Simulation summary

Q: What does r²SCAN+rVV10 give for HgAgKBr4 (#11)?
A: The K 3p PDOS per atom integrated over occupied states is 6.0, the VBM-referenced center of mass of the occupied K 3p partial DOS is -12.65 eV, the Ag 4d PDOS per atom integrated over occupied states is 9.9, the VBM-referenced center of mass of the occupied Ag 4d partial DOS is -2.00 eV, the Hg 5d PDOS per atom integrated over occupied states is 10 and the VBM-referenced center of mass of the occupied Hg 5d partial DOS is -6.06 eV.

Task: estimate the r²SCAN+rVV10 result for SrSn4Se6 (P1).
Answer: Sn 5s PDOS per atom integrated over occupied states 1.7, VBM-referenced center of mass of the occupied Sn 5s partial DOS -6.11 eV, Sn 5p PDOS per atom integrated over occupied states 1.9, Se 4p PDOS per atom integrated over occupied states 4.6 and VBM-referenced center of mass of the occupied Se 4p partial DOS -2.44 eV

Q: What does r²SCAN give for Pd6AuAl2 (Fmmm)?
A: The Pd 4d PDOS per atom integrated over occupied states is 9.4, the DOS-weighted average of E − EF over occupied Pd 4d states is -2.85 eV, the Au 5d PDOS per atom integrated over occupied states is 9.6, the DOS-weighted average of E − EF over occupied Au 5d states is -4.76 eV, the Al 3p PDOS per atom integrated over occupied states is 2.0 and the DOS-weighted average of E − EF over occupied Al 3p states is -4.28 eV.

Task: estimate the r²SCAN result for Ga3Ca4Si (#25).
Answer: Ga 4s PDOS per atom integrated over occupied states 1.4, DOS-weighted average of E − EF over occupied Ga 4s states -6.01 eV, Ga 4p PDOS per atom integrated over occupied states 2.9, DOS-weighted average of E − EF over occupied Ga 4p states -1.72 eV, Si 3p PDOS per atom integrated over occupied states 3.7 and DOS-weighted average of E − EF over occupied Si 3p states -2.02 eV